First-principles data

HfO2 (space group P42/nmc), interstitial C by DFT-HSE06 -> charge-state transition level (+1/0) referenced to the VBM 4.03 eV, charge-state transition level (+1/0) under the CBM 2.34 eV
monoclinic Ag2CdGeTe3Se (space group Cm, No. 8), Pr(Cd) by DFT-HSE06 (remark: 4f levels left out) -> charge-state transition level (+1/0) referenced to the VBM 0.63 eV, charge-state transition level (+1/0) under the CBM 0.01 eV
CdSnAsP (space group I212121), P vacancy by r²SCAN+rVV10 with HSE06 band edges -> charge-state transition level (0/-1) referenced to the VBM 0.36 eV, charge-state transition level (0/-1) under the CBM 0.39 eV
MgZn2O3 (space group Imm2), Zn vacancy by DFT-HSE06 (remark: further charges may be stable) -> charge-state transition level (-1/-2) referenced to the VBM 1.73 eV, charge-state transition level (-1/-2) under the CBM 1.48 eV
monoclinic BaPtCl6 (barium chloroplatinate) (space group C2/c, No. 15), Ba(i) by DFT-HSE06 (remark: further charges may be stable) -> charge-state transition level (+2/+1) referenced to the VBM 1.97 eV, charge-state transition level (+2/+1) under the CBM 1.13 eV
tetragonal AgInTe2 (silver indium telluride) (space group I-42d, No. 122), V(Ag) by r²SCAN+rVV10 with HSE06 band edges -> charge-state transition level (0/-1) referenced to the VBM 0.03 eV, charge-state transition level (0/-1) under the CBM 0.96 eV
β-silicon nitride, Si(N)-Al(Si) associate by PBE0 -> charge-state transition level (+2/0) referenced to the VBM 2.18 eV, charge-state transition level (0/-2) referenced to the VBM 4.10 eV
monoclinic RbZn4(BO3)3 (space group P2/c, No. 13), Si(B), Wyckoff position 4g (0.19, 0.15, 0.95) by DFT-HSE06 -> charge-state transition level (+1/-1) referenced to the VBM 3.55 eV, charge-state transition level (+1/-1) under the CBM 1.21 eV
tetragonal Ag2CdSnS4 (space group I-42m, No. 121), Dy(Cd) by DFT-HSE06 (remark: 4f levels left out) -> charge-state transition level (+1/0) referenced to the VBM 1.29 eV, charge-state transition level (+1/0) under the CBM 0.02 eV
cubic Ba2ZrTiO6 (space group Fm-3m, No. 225), V(Ba) by r²SCAN with HSE06 band edges -> charge-state transition level (+2/+1) referenced to the VBM 0.44 eV, charge-state transition level (+2/+1) under the CBM 3.43 eV
rhombohedral RbTmO2 (space group R-3m, No. 166), Rb(Tm) by DD-RSH-CAM (remark: further charges may be stable; 4f levels left out) -> charge-state transition level (-1/-2) referenced to the VBM 2.68 eV, charge-state transition level (-1/-2) under the CBM 4.12 eV
SrBiO3 (space group P21/c), O vacancy, site 4e at 0.23 0.69 0.45 by DFT-HSE06 (remark: further charges may be stable) -> charge-state transition level (+2/0) referenced to the VBM 0.43 eV, charge-state transition level (+2/0) under the CBM 0.76 eV
monoclinic Ba2P2Se6 (barium hexaselenohypodiphosphate) (space group P21/c, No. 14), V(P) by r²SCAN+rVV10 with HSE06 band edges -> charge-state transition level (+1/-1) referenced to the VBM 1.72 eV, charge-state transition level (+1/-1) under the CBM 1.41 eV
trigonal BaCu2SnS4 (copper barium tin sulfide) (space group P3121, No. 152), N(S), direct coordinates 0.11 0.77 0.5, Wyckoff symbol 6c by DFT-HSE06 -> charge-state transition level (0/-1) referenced to the VBM 0.57 eV, charge-state transition level (0/-1) under the CBM 1.03 eV
monoclinic ordered Hf0.5Zr0.5O2 (space group Pc, No. 7), H(i)-V(Hf) associate, ordered mixed crystal by DFT-HSE06 (remark: v_Hf–H_i(-5) may not be converged) -> charge-state transition level (-3/-5) referenced to the VBM 5.05 eV, charge-state transition level (-3/-5) under the CBM 0.54 eV
triclinic K2Zn(H2P2O7)2·2H2O (space group P-1, No. 2), V(O), Wyckoff position 2i (0.05, 0.21, 0.77) by r²SCAN with HSE06 band edges (remark: further charges may be stable) -> charge-state transition level (+2/0) referenced to the VBM 2.78 eV, charge-state transition level (+2/0) under the CBM 4.35 eV
luzonite-type In0.25Ga0.75P, Ga(i) by DFT-HSE06 (remark: further charges may be stable) -> charge-state transition level (+3/+2) referenced to the VBM 0.47 eV, charge-state transition level (+3/+2) under the CBM 1.58 eV, charge-state transition level (+2/+1) referenced to the VBM 0.51 eV, charge-state transition level (+2/+1) under the CBM 1.53 eV, charge-state transition level (+1/0) referenced to the VBM 2.03 eV, charge-state transition level (+1/0) under the CBM 0.02 eV
Cu3VSe4 (space group P-43m), N on Se's site by DFT-HSE06 -> charge-state transition level (0/-1) referenced to the VBM 0.46 eV, charge-state transition level (0/-1) under the CBM 1.27 eV
scheelite-type lutetium orthovanadate, Si(V) by r²SCAN with HSE06 band edges (remark: further charges may be stable) -> charge-state transition level (0/-1) referenced to the VBM 1.18 eV, charge-state transition level (0/-1) under the CBM 2.99 eV
tetragonal YCuOSe (space group P4/nmm, No. 129), Zr(Y) by r²SCAN with HSE06 band edges -> charge-state transition level (+1/0) referenced to the VBM 1.79 eV, charge-state transition level (+1/0) under the CBM 0.64 eV, charge-state transition level (0/-1) referenced to the VBM 1.96 eV, charge-state transition level (0/-1) under the CBM 0.47 eV
orthorhombic Zn2TaN3 (space group Cmc21, No. 36), H(i) by DD-RSH-CAM -> charge-state transition level (+1/-1) referenced to the VBM 3.17 eV, charge-state transition level (+1/-1) under the CBM 0.88 eV
monoclinic Ca4LaO(BO3)3 (LaCOB) (space group Cm, No. 8), V(O), 2a (0.17, 0, 0.08) by DD-RSH-CAM (remark: further charges may be stable) -> charge-state transition level (+2/+1) referenced to the VBM 4.24 eV, charge-state transition level (+2/+1) under the CBM 3.82 eV, charge-state transition level (+1/0) referenced to the VBM 5.94 eV, charge-state transition level (+1/0) under the CBM 2.11 eV, charge-state transition level (0/-1) referenced to the VBM 7.01 eV, charge-state transition level (0/-1) under the CBM 1.04 eV
rhombohedral CsBiF6 (cesium hexafluorobismuthate) (space group R-3, No. 148), H(i) by r²SCAN with HSE06 band edges -> charge-state transition level (+1/0) referenced to the VBM 3.58 eV, charge-state transition level (+1/0) under the CBM 1.81 eV, charge-state transition level (0/-1) referenced to the VBM 4.66 eV, charge-state transition level (0/-1) under the CBM 0.74 eV
wolframite-type indium vanadate (space group P2/c, No. 13), Cl(O), Wyckoff position 4g (0.25, 0.12, 0.61) by DFT-HSE06 (remark: further charges may be stable) -> charge-state transition level (+1/0) referenced to the VBM 2.02 eV, charge-state transition level (+1/0) under the CBM 1.02 eV
tetragonal ordered Mg0.2Cd0.8Se (space group I-4, No. 82), Nd(Cd) by r²SCAN+rVV10 with HSE06 band edges (remark: 4f levels left out) -> charge-state transition level (+1/0) referenced to the VBM 1.92 eV, charge-state transition level (+1/0) under the CBM 0.02 eV
Al4SiO8 (space group C2/m), Ti on Al's site, site 4i at 0.24 0 0.64 by r²SCAN with HSE06 band edges -> charge-state transition level (+1/0) referenced to the VBM 3.63 eV, charge-state transition level (+1/0) under the CBM 3.00 eV, charge-state transition level (0/-1) referenced to the VBM 5.99 eV, charge-state transition level (0/-1) under the CBM 0.64 eV
tetragonal Ag3BiO3 (space group I41, No. 80), Ag(i) by DFT-HSE06 (remark: further charges may be stable) -> charge-state transition level (+1/-1) referenced to the VBM 2.10 eV, charge-state transition level (+1/-1) under the CBM 0.52 eV
monoclinic SnNb2O6 (tin niobate) (space group C2/c, No. 15), V(Nb) by r²SCAN with HSE06 band edges -> charge-state transition level (0/-1) referenced to the VBM 0.71 eV, charge-state transition level (0/-1) under the CBM 1.79 eV, charge-state transition level (-1/-3) referenced to the VBM 1.17 eV, charge-state transition level (-1/-3) under the CBM 1.33 eV, charge-state transition level (-3/-5) referenced to the VBM 1.80 eV, charge-state transition level (-3/-5) under the CBM 0.71 eV
monoclinic Cd3Te2Se (space group Cc, No. 9), Er(Cd), 4a (0, 0.08, 0) by r²SCAN+rVV10 with HSE06 band edges (remark: 4f levels left out) -> charge-state transition level (+1/0) referenced to the VBM 1.46 eV, charge-state transition level (+1/0) under the CBM 0.01 eV
SnGeTe2 (space group R3m), interstitial H by DFT-HSE06 -> charge-state transition level (0/-1) referenced to the VBM 0.00 eV, charge-state transition level (0/-1) under the CBM 0.28 eV
Sr7GeN6 (space group Pbcn), S on N's site, site 8d at 0.17 0.09 1.0 by DFT-HSE06 -> charge-state transition level (+1/0) referenced to the VBM 2.14 eV, charge-state transition level (+1/0) under the CBM 0.01 eV
tetragonal K2SrP4O12 (space group I-4, No. 82), Cl(O), Wyckoff position 8g (0.11, 0.69, 0.04) by DFT-HSE06 -> charge-state transition level (+1/-1) referenced to the VBM 4.47 eV, charge-state transition level (+1/-1) under the CBM 3.17 eV